First-principles data

r2SCAN+rVV10 with the gap of HSE06, with independent particles run on Sc2GeO5 (C2/c) finished: optical constant k of the film at 193 nm = 0.04, refractive index n of the film at 193 nm = 2.42
r²SCAN run on ZrSrGeO5 (C2/c) finished: modulus of rigidity (G) = 47 GPa, Young's modulus = 122 GPa
Boltzmann equation in r2SCAN+rVV10 run on CdMgTe2 (P-4m2) finished: relative coherence contribution to the lattice thermal conductivity at 300 K (BTE, r2SCAN) = 0.90 %, lattice thermal conductivity anisotropy ratio κ_max/κ_min at 300 K (BTE, r2SCAN) = 1.14, lowest principal lattice thermal conductivity at 300 K from the phonon Boltzmann equation with r2SCAN force constants = 4.85 W/(m·K), average relative linewidth ⟨Γ/ω⟩ at 300 K from the r2SCAN phonon Boltzmann equation = 1.33 %, direction-averaged lattice thermal conductivity κ_L at 300 K from dispersion-corrected r2SCAN = 5.29 W/(m·K)
r2SCAN+rVV10 run on (301)-oriented RuNb4Ta4 surface (I4/mmm) finished: specific surface energy = 2.83 J m-2
r²SCAN run on Pt4YCa3 (Pm) finished: electrical resistivity at 300 K = 11.8 μΩ cm
r2SCAN+U run on Ra2Mn(OH)6 (P21/c) finished: theoretical bandgap = 2.72 eV
r²SCAN run on Nb2C (P-3m1) finished: ρ(300 K) for 8 nm × 8 nm wire (r2SCAN, SOC-corrected where applicable) = 51.9 μΩ cm, Drude relaxation time at 300 K = 21.6 fs, r2SCAN Ziman electron-phonon resistivity at 77 K, SOC-corrected where applicable = 2.51 μΩ cm, ħω_p (r²SCAN) = 3.12 eV, r2SCAN phonon-limited temperature coefficient of resistivity α at 300 K with any correction for spin-orbit coupling = 0.415 % per K, ratio of worst-direction to best-direction resistivity in r2SCAN, after any SOC correction = 1.19
r²SCAN run on Ce4C2Cl5 (Immm) finished: density = 4.79 g/cc, cohesive energy = 5.34 eV per atom, D(E_F) = 0.17 per eV per atom
r2SCAN+rVV10 run on Sr4Se3S (R-3m) finished: phononic thermal conductivity κ_ph parallel to the crystallographic a axis at 300 K from the BTE at the r2SCAN level = 9.08 W/(m·K), κ_lat,b (300 K, BTE, r2SCAN) = 9.08 W/(m·K), lattice thermal conductivity κ_L in the c direction at 300 K from the phonon BTE with the r2SCAN functional = 8.32 W/(m·K), phonon mean free path at which the normalized cumulative κ_L reaches 0.5 (BTE with r2SCAN, T = 300 K) = 33.0 nm, direction-averaged phonon thermal conductivity of the isotopically pure crystal at 300 K from the Boltzmann transport equation with r2SCAN = 9.08 W/(m·K), four-phonon scattering fraction for heat-carrying modes at 300 K from the Boltzmann transport equation with r2SCAN = 12.0 %
r2SCAN, from the optical spectrum run on RhNi2Ta (I4/mmm) finished: ħω_p (Drude) = 3.26 eV
phonons alone in PBEsol, with the spins held in order, at 300 K run on L10 IrMn (P4/mmm) finished: electronic mean free path ℓ (300 K, phonon scattering only) = 13.6 nm, phonon-limited electrical resistivity at 300 K = 9.36 μΩ cm
r²SCAN run on BaSn2O5 (Pbam), (111) surface finished: specific surface energy = 1.13 J m-2
r2SCAN+rVV10 run on BiSb3Te6 (R3m) finished: density = 6.66 g/cc, formation energy with respect to competing phases = -1 meV/atom, cohesive energy = 2.76 eV per atom
PBEsol, with the gap widened to HSE06's run on Zn3MgSe4 (I-42m) finished: optical dielectric constant ε_∞ with the gap opened to match HSE06 = 5.6, static dielectric constant with the band gap corrected to the HSE06 value = 8.6
r²SCAN run on AuInAl (F-43m) finished: density = 9.00 g/cc, formation energy with respect to competing phases = 88 meV/atom, cohesive energy = 3.45 eV per atom, D(E_F) = 0.28 per eV per atom
PBE0 run on Sn2Cs3I7 (I4/mmm) finished: theoretical minimum direct band gap = 1.62 eV, density = 4.12 g/cc, formation energy with respect to competing phases = 10 meV/atom
r²SCAN run on Mo3In2O12 (Pbcn), gap: HSE06, wavelength: 589, thickness: 500 finished: theoretical Kane energy at the minimum direct band gap = 0.02 eV
r2SCAN+rVV10 run on Nb3C2 (Fddd) finished: density = 7.71 g/cc, formation energy with respect to competing phases = 20 meV/atom, cohesive energy = 7.80 eV per atom, D(E_F) = 0.54 per eV per atom
r²SCAN run on Zn2TaN3 (Cmc21) finished: modulus of rigidity (G) = 60 GPa, Young's modulus = 161 GPa
PBEsol+DMFT at 600 K with no U on the anions, paramagnetic, at long wavelengths run on CrMn2SbO6 (P21/c) finished: DMFT refractive index n in the long-wavelength limit = 2.205
r2SCAN with the coupling to phonons run on RhZrSi (Pnma), spin-orbit: if heavy finished: γ (r2SCAN, with SOC correction if any) = 6.50 mJ/(mol K²)
Boltzmann equation in the hybrid HSE06, with O's mass set to 4 run on LiNbO3-type ZnSnO3 (R3c), temperature: 300, mass of: O, mass: 4.0 finished: direction-averaged lattice thermal conductivity κ_lat at 300 K from the HSE06 phonon BTE with one element's atomic mass altered = 13.29 W/(m·K), largest principal value of the HSE06 BTE lattice thermal conductivity tensor at 300 K after mass substitution on one element = 14.24 W/(m·K), HSE06 Boltzmann-transport lattice thermal conductivity κ_l along the poorest-conducting direction at 300 K after mass substitution on one element = 12.81 W/(m·K), κ_ph along the most conductive direction divided by κ_ph along the least conductive at 300 K (Peierls–Boltzmann equation, HSE06, one element's mass artificially changed) = 1.11, directionally averaged lattice thermal conductivity of the isotopically pure crystal at 300 K from the Boltzmann transport equation using HSE06, with an altered atomic mass for one element = 13.72 W/(m·K), mean frequency-normalised phonon broadening at 300 K from HSE06 Boltzmann transport with one element's atomic mass artificially changed = 1.70 %
r²SCAN run on luzonite-type Ga3InN4 finished: modulus of rigidity (G) = 92 GPa, Young's modulus = 235 GPa
isotropic Eliashberg theory in r2SCAN run on Rh4Sc3Li (R-3m) finished: superconducting transition temperature from isotropic Eliashberg theory = 0.0 K